{"formula": "MgTa2S4", "sg": "Pmma", "xc": "r²SCAN", "density ρ [g/cm^3]": 6.83, "decomposition energy ΔE_d (compound minus competing phases) [meV/atom]": -5, "cohesive energy [eV/atom]": 5.59}
{"formula": "BaSiOSe₂", "sg": "P2₁2₁2₁", "xc": "PBE", "density ρ [g/cm^3]": 4.28, "decomposition energy ΔE_d (compound minus competing phases) [meV/atom]": 22, "cohesive energy [eV/atom]": 4.81}
{"formula": "NiP₃ (nickel triphosphide)", "sg": "Im3̄", "experimental value": "density 4.16 g/cm³ (pycnometry)", "xc": "r²SCAN", "density ρ [g/cm^3]": 4.25, "decomposition energy ΔE_d (compound minus competing phases) [meV/atom]": -6, "cohesive energy [eV/atom]": 4.04, "electronic density of states at the Fermi level N(E_F) [per eV per atom]": 0.48}
{"formula": "Y11Sc2Ni6", "sg": "Cm", "xc": "r²SCAN", "density ρ [g/cm^3]": 5.04, "decomposition energy ΔE_d (compound minus competing phases) [meV/atom]": 76, "cohesive energy [eV/atom]": 4.47, "electronic density of states at the Fermi level N(E_F) [per eV per atom]": 1.12}
{"formula": "TaNbS", "sg": "P4/nmm", "xc": "r²SCAN+rVV10", "density ρ [g/cm^3]": 9.87, "decomposition energy ΔE_d (compound minus competing phases) [meV/atom]": 90, "cohesive energy [eV/atom]": 6.77, "electronic density of states at the Fermi level N(E_F) [per eV per atom]": 0.63}
{"formula": "AgCdAs", "sg": "F4̄3m", "xc": "r²SCAN", "density ρ [g/cm^3]": 7.42, "cohesive energy [eV/atom]": 2.31, "electronic density of states at the Fermi level N(E_F) [per eV per atom]": 0.081}
{"formula": "MnCuP", "sg": "P4222", "xc": "r²SCAN", "density ρ [g/cm^3]": 5.69, "decomposition energy ΔE_d (compound minus competing phases) [meV/atom]": 12, "cohesive energy [eV/atom]": 3.87}
{"formula": "Sr₂Zn₉Ga₈", "sg": "R3̄m", "xc": "r²SCAN", "density ρ [g/cm^3]": 6.54, "decomposition energy ΔE_d (compound minus competing phases) [meV/atom]": 127, "cohesive energy [eV/atom]": 2.23, "electronic density of states at the Fermi level N(E_F) [per eV per atom]": 0.28}
{"formula": "NaLaAu4O8", "sg": "I-4", "xc": "r²SCAN", "density ρ [g/cm^3]": 9.42, "decomposition energy ΔE_d (compound minus competing phases) [meV/atom]": -79, "cohesive energy [eV/atom]": 4.09}
{"formula": "YPtSn", "sg": "Pnma", "xc": "r²SCAN", "density ρ [g/cm^3]": 10.21, "decomposition energy ΔE_d (compound minus competing phases) [meV/atom]": 12, "cohesive energy [eV/atom]": 5.52, "electronic density of states at the Fermi level N(E_F) [per eV per atom]": 0.42}
{"formula": "NbBO4", "sg": "I41/amd", "experimental value": "density 5.27 g/cm³ (zircon type, X-ray density)", "xc": "r²SCAN+rVV10", "density ρ [g/cm^3]": 5.26, "decomposition energy ΔE_d (compound minus competing phases) [meV/atom]": -73, "cohesive energy [eV/atom]": 6.94}
{"formula": "Rb₃YH₆", "sg": "P2₁/c", "xc": "PBE", "density ρ [g/cm^3]": 2.54, "decomposition energy ΔE_d (compound minus competing phases) [meV/atom]": 89, "cohesive energy [eV/atom]": 2.26}
{"formula": "LiCuAl₂Se₄", "sg": "I4̄", "xc": "r²SCAN", "density ρ [g/cm^3]": 4.11, "decomposition energy ΔE_d (compound minus competing phases) [meV/atom]": 6, "cohesive energy [eV/atom]": 3.85}
{"formula": "MgOsSi", "sg": "P4/nmm", "xc": "r²SCAN", "density ρ [g/cm^3]": 8.00, "decomposition energy ΔE_d (compound minus competing phases) [meV/atom]": 59, "cohesive energy [eV/atom]": 5.15, "electronic density of states at the Fermi level N(E_F) [per eV per atom]": 0.32}
{"formula": "NaCr₂H₅", "sg": "I4mm", "xc": "r²SCAN", "density ρ [g/cm^3]": 2.58, "cohesive energy [eV/atom]": 2.20, "electronic density of states at the Fermi level N(E_F) [per eV per atom]": 0.20}
{"formula": "CsLi3Cl4", "sg": "I-4m2", "xc": "r²SCAN+rVV10", "density ρ [g/cm^3]": 2.61, "decomposition energy ΔE_d (compound minus competing phases) [meV/atom]": 30, "cohesive energy [eV/atom]": 3.51}